r²SCAN+rVV10//rev-vdW-DF2 run on the reaction Ru(OH)F4* + H* → RuF4* + H2O* on Ru(0001) (remark: this method puts whole depositions too far uphill) finished: reaction energy (each species adsorbed separately) = 0.40 eV